DFT results

We ran vdW-DF-cx on Ta2V2Cr7WMo4 (I-42m) and found that its electronic density of states near the Fermi level (within about 0.4 eV) is 0.626 states/eV per atom.
We ran LDA on a (100)-oriented In4SbTe3 surface (I4/mmm) (d_slab = 6.1 Å) and found that its workfunction is 4.69 eV.
When Ag_{Cu} in Cu2InFeSe4 (I-42m) (1 in every 8 substituted) is calculated with r2SCAN, the unit-cell parameter a is 5.734 angstrom, the cell length c is 11.31 angstrom, the ⟨d⟩ from the doped site to its 4 NNs is 2.602 angstrom and the atomic volume change ΔΩ/Ω0 is 1.607 %.
When Mg substituting for Ti (13-fold site) in ZrTi3Ru2 (P4/mmm) (1 in 12) is calculated with r2SCAN, the unit-cell parameter a is 3.087 angstrom, the cell length c is 10.28 angstrom, the ⟨d⟩ from the doped site to its 13 NNs is 2.958 angstrom and the atomic volume change ΔΩ/Ω0 is 1.087 %.